Simulation summary

r²SCAN+rVV10 predicts that Cu1 Ga1 Se4 Sn1 in I-4, no. 82 (remark: without LO-TO splitting) has a top zone-centre optical mode of 246 1/cm.
r²SCAN+SOC predicts that n-type carriers in ordered MgTe<sub>0.2</sub>Se<sub>0.8</sub> in I-4m2, no. 119 has a thermoelectric power at 900 K and a carrier density of 1e+18 cm⁻³ of -451 uV/K, a thermoelectric power at 900 K and a carrier density of 1e+19 cm⁻³ of -258 uV/K and a thermoelectric power at 900 K and a carrier density of 1e+20 cm⁻³ of -101 uV/K.
r²SCAN+U and HSE06 predicts that Ni1 O4 Sc1 Zn1 in C2/c, no. 15 has a high-frequency relative permittivity of 4.92, an ionic dielectric constant ε<sub>ion</sub> of 7.31, a refraction index of 2.22, a birefringence δ of 0.203, a sub-bandgap reflectance of 0.143 and an α<sub>el</sub> of 10.3 Å³ per formula unit.
r²SCAN gives Ag4 La1 Mg2 Y1 in R-3m, no. 166 a ħΩ_p of 4.6 eV, a ⟨v_F²⟩^(1/2) of 0.48 ×10⁶ m/s, a D(E<sub>F</sub>) including both spins of 0.78 per eV per atom, a λ of 0.73, a transport electron-phonon coupling constant of 0.70 and an energy below which phonons contribute 50% of the transport coupling constant λ<sub>tr</sub> of 6.4 meV.
r²SCAN gives Na2 O1 S2 Ti1 in P2<sub>1</sub>/c, no. 14 a phonon contribution to the Helmholtz free energy (T = 50 K) of 45 meV/atom, a phonon contribution to the Helmholtz free energy (T = 100 K) of 42 meV/atom, a phonon contribution to the Helmholtz free energy (T = 200 K) of 26 meV/atom, a phonon contribution to the Helmholtz free energy (T = 298 K) of 1 meV/atom, a phonon contribution to the Helmholtz free energy (T = 600 K) of -115 meV/atom and a phonon contribution to the Helmholtz free energy (T = 1000 K) of -328 meV/atom.
r²SCAN predicts that Si1 Ta2 in I4/mcm, no. 140 (calculated at 600 K) (remark: metallic, and in good metals electrons carry most of the heat; by r2SCAN, their part is 21 W/(m K) at 300 K; the lattice part leaves out scattering by electrons, so may be too high) has a lattice thermal conductivity along the a axis of 19 W/(m·K), a phonon thermal conductivity along b of 19 W/(m·K) and a κ<sub>lat</sub> (c axis) of 22 W/(m·K).
r²SCAN gives Ag2 O4 Si1 Zn1 in Pc, no. 7 (remark: signs depend on the cell's orientation) an e<sub>31</sub> component of the piezoelectric stress tensor of -0.02 C m⁻², an e<sub>32</sub> component of the piezoelectric stress tensor of 0.05 C m⁻², an e<sub>33</sub> component of the piezoelectric stress tensor of -0.04 C m⁻² and an e<sub>35</sub> component of the piezoelectric stress tensor of -0.42 C m⁻².
r²SCAN gives orthorhombic Pt<sub>3</sub>Si (calculated at 300 K) (remark: metallic, and in good metals electrons carry most of the heat; the lattice part leaves out scattering by electrons, so may be too high) an electronic heat conductivity λ<sub>e</sub> at 300 K by the Wiedemann–Franz–Lorenz law of 20 W/(m·K), a lattice thermal conductivity along the a axis of 1.1 W/(m·K), a phonon thermal conductivity along b of 1.2 W/(m·K) and a κ<sub>lat</sub> (c axis) of 0.87 W/(m·K).